DFT-PBE run on TiNbO4 in P-421m, (100) surface, 7.2 Å film finished: calculated band gap Eg = 0.0 eV
DFT (LDA) run on SiO2 in C2221, (110)-oriented surface, 4.3 Å thick layer finished: specific surface energy = 0.7 J/m2 [measured: SiO2 (amorphous): mean surface energy 0.26 J/m² (296 K, total surface energy, anhydrous, heat of solution)]
DFT-r2SCAN run on MgZnTi2O6 in R3 finished: E_mix (ref. ZnTiO3 and MgTiO3, both R-3) = -2.135 meV per atom
DFT-PBE run on wurtzite CdO finished: calculated band gap Eg = 0.0 eV [measured: CdO (Fm-3m): optical gap 2.5 eV]
DFT-PBE run on ordered GaSe0.5S0.5, neutral vacant selenium site in a sheet, supercell size: 36 atoms finished: calculated largest spacing between adjacent energy levels near the Fermi level = 0.978 eV, calculated ε(lowest unoccupied) − ε(highest occupied) = 0.978 eV
PBE+D3(BJ) run on MoNb3S8 in Cm finished: average spacing between adjacent layers = 5.866 Å
DFT-PBEsol run on Sn3STe2 in P-3m1, (10-10) surface, 15.0 Å film finished: specific surface energy = 0.4 J/m2
DFT-PBE run on In2CO in P3m1, (11-20)-oriented surface, 5.6 Å thick layer finished: average distance from each atom to its closest neighbor = 2.158 Å, distance between the top and bottom atomic planes of the slab = 4.111 Å, closest atom–atom distance = 2.130 Å
HSE06@PBE run on CaCl2-type GeO2 in Pnnm, neutral O vacancy, under -1% of biaxial strain in the (100) plane, 24-atom cell finished: calculated largest spacing between adjacent energy levels near the Fermi level = 2.356 eV, calculated ε(lowest unoccupied) − ε(highest occupied) = 2.356 eV [measured: undoped GeO2 (rutile, P42/mnm): band gap 4.68 eV]
DFT-PBE run on h-ScN, nitrogen-site antimony, 1 in every 16 substituted finished: ΔE_sub = 7.3 eV
rSCAN run on MoTiSe4 in P-6m2, neutral vacant molybdenum site, 24-atom cell, chemical potentials of the pure elements (remark: doubtful: it includes the strain energy of another functional's geometry) finished: defect formation energy = 5.5 eV
PW91 run on MnO, (001) film, thickness of about 11 Å, with substitution of the outermost Mn by Co finished: net magnetic moment μ = 1.8 μB/atom
DFT-r2SCAN run on WO3 in P-421m, Mo substituting for W, 1 in 8 finished: a-axis lattice constant = 7.591 Å, c-axis lattice parameter = 3.898 Å, average bond length at the dopant site (6 nearest neighbors) = 1.927 Å, relative variation of the volume per atom = 0.119 %
DFT-PBE run on Hf4TiC2N3 in Cm, neutral Ti-on-Hf antisite (site 3 of 4), 30-atom cell finished: electronic density of states near the Fermi level (within about 0.4 eV) = 0.253 states/eV per atom
rev-vdW-DF2 run on Zr2TiS6, sheet (remark: doubtful: it includes the strain energy of another functional's geometry) finished: ΔHf = -1.5 eV per atom
DFT-PBEsol run on AlIrRuTi in Cmm2, neutral iridium-on-titanium antisite, biaxial ε∥ = +3.6% on (110), 32 atoms/cell finished: average outward displacement of the defect's nearest neighbors = -0.002 Å, maximum change in position of a host atom = 0.147 Å